First-principles data

r2SCAN on r2SCAN+rVV10 geometries gives the adsorbed product of the step O-H* + O-HfCl3* → (O)2HfCl2* + HCl (earlier: HfCl4 binds at O-H and loses Cl as HCl) on α-cristobalite SiO2(101) with 4.9 Q³ silanols/nm² (adsorption density 0.61 nm⁻²) (remark: the product may have lower forms) a shift of the vacuum level by the adsorbate (relative to the adsorbate-free surface) of 0.12 eV.